First-principles data

Compound & Symmetry & System & Theory & Remark & Result \\
\hline
PdRu7Ge4 & P-3m1 & - & HSE06 & doubtful: it includes the strain energy of another functional's geometry & E_form -0.21 eV per atom \\
double perovskite Cs2NaSmCl6 & - & - & PBEsol & - & E_form -2.07 eV per atom \\
Ga2B2N3As & R3m & - & r2SCAN & - & a-axis lattice constant 3.121 Å; cell length c 30.51 Å; density 5.383 g cm⁻³; average nearest-neighbor distance ⟨dNN⟩ 1.731 Å \\
C14H14PtO16 & P-1 & - & r2SCAN+rVV10 & - & density 2.515 g cm⁻³; average nearest-neighbor distance ⟨dNN⟩ 1.156 Å; a-axis lattice constant 5.145 Å; b 6.525 Å; cell length c 12.63 Å; average distance from the Pt site to its 6 nearest neighbors 2.151 Å \\
ZrPt7 & Fm-3m & +1.5% uniaxial strain along [111] & r2SCAN & - & a-axis lattice constant 7.989 Å; density 18.98 g cm⁻³; average nearest-neighbor distance ⟨dNN⟩ 2.806 Å; shortest Pt nearest-neighbour distance 2.806 Å; longest center-to-vertex distance in the Pt coordination polyhedron 2.843 Å; strain averaged over the two transverse directions -0.481 % \\
InFeGaF6 & C2 & spins up-up-down-down & r2SCAN & - & computed energy gap 1.22 eV \\
Mo3IrPtAl3 & P3 & P3 order with 50% unlike pairs & MACE-MPA-0 (machine-learned potential) & - & ΔE vs. R3 order -3.859 meV per atom \\
BaVCoP2 & I-4m2 & on the lattice of SrVCoP2 & r2SCAN & - & mean density of states in a window of roughly ±0.2 eV centred on EF 0.594 states/eV per atom; spin polarization around the Fermi energy -26.50 %; maximum site-projected spin moment 1.197 Bohr magnetons \\
NaScSe2 & P3m1 & - & r2SCAN & - & conduction-band effective mass 1.10 m_0 \\
YZnPb & P63/mmc & -2.25% biaxial strain in the (11-20) plane, other dimensions held & PBEsol & - & mean density of states in a window of roughly ±0.4 eV centred on EF 0.201 states/eV per atom; E(ε) − E(0) 11.86 meV per atom; average in-plane normal stress (+ tensile, − compressive) -3.828 GPa \\
CsKCu2C4 & P4/mmm & on the lattice of KRbCu2C4 & HSE06 & - & computed Eg^dir 2.712 eV; 50th-percentile optical transition energy 6.010 eV \\
Zr2RuPt3Si4 & P-4m2 & at 20 GPa & r2SCAN & - & a-axis lattice constant 3.805 Å; cell length c 10.17 Å; density 11.06 g cm⁻³; average nearest-neighbor distance ⟨dNN⟩ 2.429 Å; shortest Zr nearest-neighbour distance 2.845 Å; longest center-to-vertex distance in the Zr coordination polyhedron 3.016 Å \\